Calculated properties

formula & space group & case & method & remark & result \\
\hline
Si$_{0.5}$Ge$_{0.5}$(100) surface with every dimer capped by OH at Si and H at Ge, on alternating sides of the row & - & reaction O-H* + TiCl4 → O-TiCl3* + HCl (first ligand exchange), lateral cell area of 1.22 nm² & r²SCAN+rVV10 & not checked against measurements; one random arrangement of the alloy & adsorption energy before reaction (negative if bound) -0.86 eV; reaction energy (from the separated reactants to the separated products) -0.43 eV; reaction energy (from the separated reactants to the separated products, at the best site found) -0.48 eV; reaction energy (from the separated reactants to the adsorbed products, before desorption) -0.64 eV; desorption energy of the gaseous product 0.22 eV \\
beta-Ga2O3 & C2/m & Al on Ga's site next to Hf on Ga's site, charge +1, on the Ga site with 6 O at 1.94 to 2.07 Å & r2SCAN & such values missed their lab check & initial-state O 1s binding-energy shift from the perfect crystal (one atom 3.3 Å from the defect's centre) 0.22 eV; initial-state O 1s binding-energy shift from the perfect crystal (one atom 3.4 Å from the defect's centre, the lower in value of 2 sorts there) 0.43 eV; initial-state O 1s binding-energy shift from the perfect crystal (one atom 3.4 Å from the defect's centre, the higher in value of 2 sorts there) 0.65 eV; initial-state O 1s binding-energy shift from the perfect crystal (one atom 3.7 Å from the defect's centre) 0.50 eV \\
reactant complex of the gas-phase reaction CoCp(CO)2 + Si(OH)(OSiH3)3 → Co(OH)(CO)2 + Si(OSiH3)3(cyclo[CHCHCHCHCH]) & - & singlet; second reactant: a molecular model of a lone silanol; surface modeled: silica & ωB97X-D3(BJ) & - & entropy at 298 K and 1 bar relative to the separated reactants -204.5 J/(mol K); total Hirshfeld charge on the first reactant's atoms 0.11 e \\
octafluorocyclobutane adsorbed on GaN(0001), with NH2 on three in four of the top Ga atoms and NH3 on the rest & - & molecular adsorbate, areal density 0.95 nm⁻² & rev-vdW-DF2//r²SCAN+rVV10 & not checked against measurements; the slab has an unscreened polarization field & adsorption energy (negative if bound) -0.26 eV \\
gas-phase dissociative ionization e⁻ + PtCl2(tmeda) → PtCl(tmeda)⁺ + Cl + 2 e⁻ & - & tmeda: tetramethylethylenediamine & r²SCAN-D4//ωB97X-D3(BJ) & not checked against measurements & thermochemical threshold energy at 0 K 9.91 eV \\
amorphous SiO$_2$ with a surface OH density of 4.1 nm⁻² & - & C atom (in C2H8NSi; bonded to 3 H and C) of the adsorbed product of the step O-SiH2(NEt2)* → O-SiH2(NHEt)* + CH2=CH2 (earlier: SiH2(NEt2)2 binds at O-H and loses NEt2 as HNEt2), coverage 0.69 × 10¹⁴ cm⁻² & PBEsol ΔSCF on r²SCAN+rVV10 geometries & not checked against measurements; one small patch, and a learned potential made the glass; the surface is metastable, as it has a lower form; the product may have lower forms & core-level C 1s binding-energy shift (relative to C bonded to 3 H and C in gaseous SiH2(NEt2)2) -0.12 eV \\
single Fe adatom at an A step (with a square microfacet) of Pd(111) & - & - & RPBE & the same calculation in r2SCAN+rVV10 missed its lab check on barriers; the adatom is metastable, as it's lower once it enters or rearranges the surface; the slab's magnetism may be an artefact & hopping barrier on the upper terrace 0.114 eV; hopping barrier along the step's foot 0.563 eV; barrier for descending the step by a hop, from its upper edge 0.636 eV; Ehrlich-Schwoebel barrier by a hop (descent saddle less terrace saddle) 0.631 eV; barrier for descending the step by exchange, from its upper edge 0.050 eV; Ehrlich-Schwoebel barrier by exchange (descent saddle less terrace saddle) 0.046 eV \\
antipolar orthorhombic (Pbca) ZrO2 & - & clamped to the polar phase's (011) plane at -1% biaxial strain, in its own lowest orientation & r²SCAN+rVV10 & not checked against measurements & energy relative to the polar Pca21 film -16.5 meV per formula unit \\
bixbyite In2O3 & Ia-3 & interstitial N, charge +3 & PBEsol & rough, as an atom is too loosely held to be harmonic & stretching force constant between N and O (the 2 nearest O among the neighbors of N and of its starting site) 35.0 eV/Å²; stretching force constant between N and O (the 3rd to 4th nearest O among the neighbors of N and of its starting site) 1.4 eV/Å² \\
amorphous InGaZnO4 of low density (5.24 g/cm³) & - & Ga atom (bonded to 4 O; to 5 O without the defect; 2.27 Å from the defect) at an O vacancy with one H 3.1 Å away (charge -1; as H on metal; the missing O was bonded to 1 In, 2 Ga and 1 Zn; the metals nearest to the vacant site are Zn at 1.6 Å, In at 2.0 Å, Ga at 2.3 Å, In at 3.2 Å and Ga at 3.4 Å) & LAK on r²SCAN geometries & such values missed their lab check; a learned potential made the glass; it may ionize in a larger cell; metals trap two of the electrons, and in HSE06 such forms are almost never as stable as charge +1; the sign means little, as η is near 1 & quadrupole coupling C_Q of ⁷¹Ga -11.8 MHz \\
a-InGaO (In:Ga = 2:1) & - & O atom (bonded to 4 In; to 3 In and 1 Ga without the defect; 3.94 Å from the defect) at interstitial H (charge -1; as a hydroxyl; nearest metals In at 2.5 Å, Ga at 2.7 Å, In at 2.8 Å, In at 2.8 Å and Ga at 2.9 Å) & r2SCAN & not checked against measurements; a learned potential made the glass; it may ionize in a larger cell; metals trap two of the electrons, and in HSE06 such forms are almost never as stable as charge +1; includes a lasting rearrangement of the glass; without the cell's charged background, about 0.2 eV higher per unit of positive charge; with the core hole its sign may differ & initial-state O 1s binding-energy shift (relative to its element's mean in the defect-free film) -0.51 eV; initial-state O 1s binding-energy shift (relative to the same atom without the defect) -0.11 eV \\
thermal ALD of Ru on Ru(10-11) from Ru(dmpd)2, then O2 & - & doses: 10 Pa for 2 s then 100 Pa for 10 s, with 5 s purges, dmpd: 2,4-dimethylpentadienyl & a mean-field microkinetic model on optB88-vdW//rev-vdW-DF2 (worse than guessing on published processes) & this model missed its lab check; the model has no sink for the precursor's carbon, so any that stays limits growth; saturation is unsure, as dense layers rebuild the surface; self-limited growth & net Ru growth per cycle (200 °C) 1.2 atoms/nm²; net Ru growth per cycle (300 °C) 0.92 atoms/nm²; net Ru growth per cycle (400 °C) 1.0 atoms/nm² \\
aminated monoclinic HfO2(001), with 3.8 bridging NH2 and 3.8 bridging OH per nm², after adding 3.8 HF per nm² & - & one impact of a neutral 25 eV Ar atom, perpendicular incidence, path 0.12 Å from F lying 0.3 Å above the top and 1.94 Å from Hf lying 0.8 Å below the top, slab temperature 0 K & r²SCAN molecular dynamics & not checked against measurements; one trajectory, not a mean & number of the slab's bonds left broken 0.00 \\
(0001) surface of β-Si$_3$N$_4$ covered by 6.0 NH$_2$ and 6.0 NH per nm² & - & reaction N-H* + MnCp2 → N-Mn(C5H5)* + CpH (first ligand exchange), lateral cell area of 1.50 nm² & r²SCAN+rVV10 & not checked against measurements; a bond of the adsorbed molecule has already changed & adsorption energy before reaction (negative if bound) -0.86 eV \\
zinc-blende InP & F-43m & Be on In's site next to N on P's site, in its lowest form at each charge & HSE06 & a charge isn't stable at this strain & change in formation energy at -2% biaxial strain in the (001) plane in the most favourable orientation (charge +2, Fermi level at the valence band top) 103 meV \\
NH$_2$- and H-passivated Si(100)-2×1 (one of each per dimer, NH$_2$ lining one side of the row and H the other) & - & F atom (bonded to Si of the surface; one of 3 alike) of reacted NF3 (split into N (on Si) and 3 × F (on Si)), coverage 0.85 × 10¹⁴ cm⁻² & HSE06 ΔSCF on r²SCAN+rVV10 geometries & not checked against measurements; other products may be lower & core-level F 1s binding-energy shift (relative to F bonded to N in gaseous NF3) -4.66 eV \\